{"compound": "G-phase Zr₆Co₁₆Ge₇", "method": "DFT (r2SCAN)", "remark": "metallic, and in good metals electrons carry most of the heat", "K/G": 1.72, "speed of longitudinal sound waves [km s⁻¹]": 6.03, "transverse sound velocity [km s⁻¹]": 3.45, "average acoustic velocity [km s⁻¹]": 3.83, "TD [K]": 480, "minimal lattice thermal conductivity (k_min) [W/m-K]": 1.3}
{"compound": "RbAg₂PO₄", "space_group": "I4̄2m, #121", "method": "DFT (r2SCAN)", "energy spacing of the two uppermost valence bands [eV]": 0.69}
{"compound": "SrPt₁₂B₆", "space_group": "R3̄m, #166", "method": "DFT (r2SCAN)", "interband contribution to ε2 at 3 eV": 11, "interband contribution to ε2 at 5 eV": 5.8}
{"compound": "CsK4Ag3F12", "space_group": "Im-3", "method": "DFT (r2SCAN)", "μ0M [T]": 0.061, "spin polarisation at the Fermi level [%]": 100}
{"compound": "Sc₃Ru₂RhSn₃", "space_group": "P6̄2m, #189", "system": "119Sn Mössbauer resonance", "method": "DFT (r2SCAN)", "Sn isomer shift relative to CaSnO₃ or SnO₂ [mm/s]": 1.66, "ΔEQ(Sn) [mm/s]": -1.19, "Vzz at the Sn nucleus [×10²¹ V/m²]": 14.3, "EFG asymmetry parameter η at the Sn site": 0.18}
{"compound": "Sr₈Sb₅I", "space_group": "I4̄, #82", "method": "r²SCAN+rVV10", "electron effective mass for density of states calculations [m_0]": 3.7, "NC (300 K) [cm^-3]": 1.8e+20, "energy separation to the next conduction band [eV]": 0.03, "mh [m_0]": 0.64, "density of states effective mass of holes [m_0]": 0.96, "effective valence band density of states (300 K) [cm^-3]": 2.3e+19}
{"compound": "IrIn6", "space_group": "P4/mmm", "method": "DFT (r2SCAN)", "worst-axis resistivity scaling figure of merit ρ0 × λ [×10⁻¹⁶ Ω m²]": 14.5}
{"compound": "CaAgSe₂", "space_group": "P4/mmm, #123", "method": "DFT (r2SCAN)", "enthalpy of formation [eV/atom]": -1.12}
{"compound": "C₁₀H₁₃NO₂S", "space_group": "P1̄, #2", "method": "r²SCAN+rVV10", "electron effective mass for density of states calculations [m_0]": 6.6, "NC (300 K) [cm^-3]": 4.3e+20, "energy separation to the next conduction band [eV]": 0.13, "mh [m_0]": 9.4, "density of states effective mass of holes [m_0]": 8.9, "effective valence band density of states (300 K) [cm^-3]": 6.6e+20}
{"compound": "(NH₄)₂Cu₃(PO₃F)₄", "space_group": "P2₁/c, #14", "method": "r²SCAN+rVV10", "G [GPa]": 20.4, "Young's modulus (Y) [GPa]": 52.7, "Poisson's ratio": 0.29, "calculated density [g/cm³]": 3.12, "K [GPa]": 38.6, "universal anisotropy index A^U": 0.91}
{"compound": "Ba3Yb2O5Te", "space_group": "P4/mmm", "method": "DFT (r2SCAN)", "n(Ba 5p) per atom summed over filled states": 5.9, "centroid of the occupied Ba 5p PDOS (E_VBM = 0) [eV]": -12.29, "n(Yb 5d) per atom summed over filled states": 1.3, "centroid of the occupied Yb 5d PDOS (E_VBM = 0) [eV]": -3.10, "n(Yb 4f) per atom summed over filled states": 13.1, "centroid of the occupied Yb 4f PDOS (E_VBM = 0) [eV]": -1.86}
{"compound": "Sc₃Ni₁₁Ge₄", "space_group": "P6₃/mmc, #194", "method": "DFT (r2SCAN)", "remark": "metallic, and in good metals electrons carry most of the heat", "K/G": 2.48, "speed of longitudinal sound waves [km s⁻¹]": 5.74, "transverse sound velocity [km s⁻¹]": 2.94, "average acoustic velocity [km s⁻¹]": 3.29, "TD [K]": 417, "minimal lattice thermal conductivity (k_min) [W/m-K]": 1.2}
{"compound": "AlIrCl₆", "space_group": "C2, #5", "method": "r²SCAN+rVV10", "n(Al 3p) per atom summed over filled states": 1.5, "n(Ir 5d) per atom summed over filled states": 7.4, "centroid of the occupied Ir 5d PDOS (E_VBM = 0) [eV]": -2.25, "n(Cl 3p) per atom summed over filled states": 5.3, "centroid of the occupied Cl 3p PDOS (E_VBM = 0) [eV]": -3.44}
{"compound": "Ca₄PdIn", "space_group": "C2/c, #15", "method": "DFT (r2SCAN)", "shortest Ca–Pd bond length [angstrom]": 2.99, "shortest Ca–In bond length [angstrom]": 3.30}
{"compound": "WNi₂Rh₂", "space_group": "C2/m, #12", "method": "DFT (r2SCAN)", "450 nm reflectance [%]": 64, "550 nm reflectance [%]": 62, "633 nm reflectance [%]": 63, "650 nm reflectance [%]": 63}
{"compound": "C₁₆H₁₈Br₂N₂Zn", "space_group": "P2₁/m, #11", "method": "r²SCAN+rVV10", "average net Bader charge per N atom [e]": -1.36, "average net Bader charge per H atom [e]": 0.05, "average net Bader charge per Zn atom [e]": 1.09, "average net Bader charge per C atom [e]": 0.13, "average net Bader charge per Br atom [e]": -0.62}
{"compound": "Ni₂RhIrAl₄", "space_group": "R3̄m, #166", "method": "DFT (r2SCAN)", "volume per atom [Å^3/atom]": 12.7}
{"compound": "ZrTi₂Ni₉", "space_group": "R3m, #160", "method": "DFT (r2SCAN)", "Ni–Ni nearest-neighbor distance [angstrom]": 2.44, "shortest Ti–Ni bond length [angstrom]": 2.54, "shortest Zr–Ni bond length [angstrom]": 2.56}
{"compound": "Zr₂TaTe₆", "space_group": "C2/m, #12", "method": "r²SCAN+rVV10", "average net Bader charge per Zr atom [e]": 1.70, "average net Bader charge per Ta atom [e]": 1.39, "average net Bader charge per Te atom [e]": -0.80}
{"compound": "K3Gd(C2O4)3·3H2O", "space_group": "P-1", "method": "r²SCAN+rVV10", "E_above_hull [meV/atom]": 50, "cohesive energy per atom [eV/atom]": 5.17, "calculated density [g/cm³]": 2.71}
{"compound": "K2PbZrS4", "space_group": "P2/m", "method": "r²SCAN+rVV10", "enthalpy of formation [eV/atom]": -1.47}
{"compound": "Pd₄Au₃Bi", "space_group": "I4/mmm, #139", "method": "hybrid DFT (HSE06)", "theoretical band gap with SOC [eV]": 0.00}
{"compound": "RbAlTi₂O₆", "space_group": "C2/c, #15", "method": "r²SCAN shifted to the HSE06 gap", "photon energy hν at the 1 per micron onset of direct absorption [eV]": 4.91, "theoretical onset energy in excess of the band gap Eg [eV]": 0.05, "photon energy hν at the 10 per micron onset of direct absorption [eV]": 5.36, "direct-transition absorption coefficient α(589 nm) [per μm]": 0.00, "ideal PCE at 0.5 μm absorber thickness (direct transitions only) [%]": 0.0}
{"compound": "SrLa₈Co₄", "space_group": "I4/m, #87", "method": "DFT (r2SCAN)", "enthalpy of formation [eV/atom]": 0.03}